First-principles data

PZT 60/40 [R3m], under biaxial strain of -2.4% in the (0001) plane by DFT (PBE) → hole eff. mass (directional harmonic avg.) 0.756 m0, E(ε) − E(0) 14.24 meV/atom, avg. in-plane stress (+ = tension) -6.603 GPa
rock-salt rubidium fluoride, (110) plane strained biaxially by -3%, remaining dimensions unchanged by PET-MAD-S 1.6 (machine-learned potential) → E(ε) − E(0) 10.24 meV/atom, avg. in-plane stress (+ = tension) -2.625 GPa
MgZn4O5 [C2/m], +2.25% strain along [001], no Poisson relaxation by DFT (r2SCAN) → electron effective mass m* 0.24 m0
Ta2TiC2 [R-3m] by DFT (PBEsol) → total density of states (TDOS) at E_F 0.229 states/eV per atom
K4PtNiH4 [P4/mmm] by B3LYP → calculated direct band gap 1.467 eV
PbSiGe2 [P3m1] by r2SCAN+D3(BJ) → electronic DOS in a window of about ±0.2 eV centered on the Fermi energy 0.160 states/eV per atom
InGaN2 [P-4m2] by DFT (PBEsol) → atomic volume 13.3 Å³/atom
NaYNi4Si2 [P-6m2] by DFT (r2SCAN) → electronic DOS in a window of about ±0.2 eV centered on the Fermi energy 0.574 states/eV per atom
GeTiO4 [Cmmm] by DFT (PBE) → calculated band-gap energy 1.20 eV
MgLaYO4 [I4mm] by hybrid DFT (HSE06) → calculated band-gap energy 4.22 eV
InAlCO [P63mc] by DFT (PBEsol) → atomic volume 12.3 Å³/atom
Hf3Ge3N8 [R3] by PET-MAD-S 1.6 (machine-learned potential) → B_0 157 GPa
kesterite-type copper zinc tin sulfide, (001) plane strained biaxially by -2.4%, remaining dimensions unchanged by DFT (r2SCAN) → E(ε) − E(0) 13.20 meV/atom, avg. in-plane stress (+ = tension) -4.521 GPa
Ti3VSi8 [Amm2], (001) plane strained biaxially by -2.4%, remaining dimensions unchanged by SCAN → electronic DOS in a window of about ±0.4 eV centered on the Fermi energy 0.319 states/eV per atom
LaPt2B [P6_222] by PW91 → electronic DOS in a window of about ±0.4 eV centered on the Fermi energy 0.330 states/eV per atom
nickel monoxide [P4_2/mmc], under uniaxial strain of -2% in the [100] direction by hybrid DFT (HSE06) → calculated band-gap energy 2.23 eV; vs lab value: unstrained NiO (NaCl type, Fm-3m): band gap = 4.0 eV